Calculated properties

compound, symmetry, case, functional, remark, result
Ir3Mo2B5, Imm2, "(010) surface, outermost layer Ir, subsurface Mo", r²SCAN, -, work function 4.59 eV
wurtzite AlN, P63mc, Al-site Si (SiAl), HSE, -, transition level above valence band (+1/-1) 5.54 eV; transition level below conduction band (+1/-1) 0.06 eV
InScTe3, Cmc21, "In antisite on the Te site (InTe), Wyckoff position 4a (0, 0.06, 0.75)", r2SCAN+rVV10 with HSE06 band edges, further charges may be stable, zero phonon line (hole capture at charge -1) 0.68 eV; relaxation energy (hole capture at charge -1) 0.25 eV; mean phonon energy (hole capture at charge -1) 16 meV; lower bound on the Huang Rhys factor (hole capture at charge -1) 15.4; classical barrier to nonradiative capture (hole capture at charge -1) 0.19 eV; emission peak if radiative (hole capture at charge -1) 0.43 eV
TaBaSe3, P63/mmc, "(11-20) surface, outermost layer Se, subsurface BaTaSe", r2SCAN+rVV10, -, tensile surface stress averaged over directions 0.1 N/m